Calculated properties

PbGa₂Se₂Te₂ in Cccm / DFT (r2SCAN) / volume 30 Å³/atom
samarium rhodium phosphide SmRhP in I4₁md, lattice parameters set to LaRhP values / DFT-PBEsol / net moment 1.8 μB/atom
SnVS2Se2 in P-3m1 / r2SCAN+rVV10 (remark: without LO-TO splitting) / top optical phonon 372 cm-1
GeC in P2₁/m, under 2.5 GPa pressure / DFT (r2SCAN) / lattice constant a 4.485 Å / lattice constant b 3.037 Å / lattice constant c 6.960 Å / density 5.936 g/cm³ / mean distance to the nearest neighbour 1.770 Å / mean distance from the Ge site to its first shell of neighbours 2.013 Å